First-principles data

Q: What does LDA give for VAg8 (I4/mmm) (FM state)?
A: The net magnetic moment is 0.3 μB/atom.

Task: estimate the PBEsol+SOC result for manganese aluminum (P4/mmm).
Answer: density of states within about 0.2 eV of the Fermi level 0.544 states/eV per atom, largest spin moment on one atom 2.258 μB and largest orbital moment on one atom, in size 0.030 μB
As measured, MnAl (τ, P4/mmm) has an ordered moment of 1.94 μB (for Mn).

Task: estimate the TASK result for Sc4Fe (I4/m).
Answer: density of states within about 0.2 eV of the Fermi level 0.719 states/eV per atom

Task: estimate the HSE06 result for CrRhPtPd (P4mm).
Answer: density of states within about 0.4 eV of the Fermi level 0.538 states/eV per atom and largest spin moment on one atom 3.201 μB

Task: estimate the HSE06 result for Li2SnF6 (P321) (+2% biaxial strain in the (10-10) plane) (remark: doubtful: this method may have relaxed the cell to another structure than the given one).
Answer: theoretical smallest direct gap 7.895 eV, hole mass (harmonic mean over directions) 5.592 m_e, energy relative to the unstrained cell -0.001 meV/atom and mean in-plane stress, positive in tension -1.301 GPa

Q: What does r2SCAN+SOC give for Li3BiO4 (I4/mmm)?
A: The theoretical smallest direct gap is 1.680 eV.

Task: estimate the PBEsol result for CaIrO3-type magnesium metasilicate.
Answer: theoretical band gap 4.9 eV
Experiment gives MgSiO3 (enstatite, Pbca) a band gap of 8.8 eV (300 K, normal-incidence specular reflectance).

Task: estimate the PBEsol result for Ga3BN2P2 (P3m1) (at a pressure of 12 GPa).
Answer: volume 13 Å³/atom

Q: What does HSE06 give for Hf2ZrVN4 (Pmmm) (on the lattice of Hf2ZrTiN4)?
A: The bulk modulus is 273 GPa.

Q: What does HSE06 give for Mo2Cr3C2 (C2/m)?
A: The formation energy is 0.4 eV/atom.

Task: estimate the MACE-MPA-0+D3(BJ) (machine-learned potential) result for SnGeSSe3 (P21/m).
Answer: volume 23 Å³/atom

Task: estimate the PBEsol result for Mg3AuIn2 (P4/mmm).
Answer: bulk modulus 55 GPa